First-principles data

We ran DFT (r2SCAN) on Al2CuNaO4 (R-3m, No. 166) (2 + 2 superlattice) and found that its volume is 9.3 Å3/atom.
We ran DFT (PBEsol) on c-trizirconium tetranitride (I-43d, No. 220) (+2% biaxial strain in the (001) plane, other dimensions held) and found that its strain-induced change in total energy is 14.00 meV atom⁻¹ and its average of the two in-plane principal stresses (tension taken as positive) is 9.546 GPa.
We ran HISS+SOC on AlHgRbF6 (P312, No. 149) and found that its calculated VBM–CBM gap is 6.13 eV.
We ran DFT (PBEsol) on MgSrTe2 (R-3m, No. 166) (remark: without LO-TO splitting) and found that its highest-frequency Γ mode without LO–TO splitting is 219 cm-1.
We ran hybrid DFT (HSE06) on PtZr2Ti (Ama2, No. 40) and found that its calculated VBM–CBM gap is 0.00 eV.
When Al2ScYN4 (R3m, No. 160) (-1.6% biaxial strain in the (10-10) plane) is calculated with PBEsol on HSE06 bands + spin-orbit coupling, the 300 K electron mobility averaged over x, y and z is 349.5 cm2/V·s, the average electron mobility μ_e parallel to the strain plane at room temperature is 362.6 cm2/V·s, the electron drift mobility at room temperature, perpendicular to the strain plane is 323.3 cm2/V·s, the directionally averaged hole mobility at room temperature is 302.4 cm2/V·s, the mean in-plane hole mobility at room temperature (plane of strain) is 353.6 cm2/V·s and the component of the hole mobility tensor normal to the strained plane at room temperature is 200.2 cm2/V·s.
When Pt8Ta (I4/mmm, No. 139) (+1.6% uniaxial strain along [100]) is calculated with DFT (r2SCAN), the volume is 15.5 Å3/atom.
We ran r2SCAN+D3(BJ)-ATM on Föppl-structure dilithium peroxide (+4.5% shear strain between [0001] and [11-20]) and found that its ε(0) is 8.5.
We ran AM05 on Zn2TiSi (P4/mmm, No. 123) and found that its enthalpy of formation is -0.39 eV per atom.
When V2Ta4C3 (P3m1, No. 156) is calculated with PET-OMAD-S (machine-learned potential), the volume is 12.6 Å3/atom.
When ZnAg5 (P4/mmm) is calculated with DFT (PBEsol), the volume is 16.2 Å3/atom.
We ran hybrid DFT (HSE06) on InHfSe (P4/nmm, No. 129) and found that its calculated VBM–CBM gap is 0.00 eV.
When ScAcSeO6 (P312, No. 149) is calculated with hybrid DFT (HSE06), the calculated VBM–CBM gap is 4.00 eV.
When InScY2N4 (Cmmm, No. 65) (-1.2% biaxial strain in the (001) plane) is calculated with DFT (r2SCAN) (remark: doubtful), the average electronic part of the relative permittivity is 8.514 and the long-wavelength refractive index n_∞ averaged over polarisation directions is 2.918.
When Ir7Ru (Fm-3m, No. 225) is calculated with DFT (PBEsol), the lowest Γ-point phonon frequency excluding acoustic modes (imaginary reported as negative) is 110.4 cm-1.
When LuAuGe (P63mc) (+2% uniaxial strain along [1-100]) is calculated with DFT (r2SCAN), the strain-induced change in total energy is 2.750 meV atom⁻¹ and the σ_uniaxial (tensile > 0) is 2.145 GPa.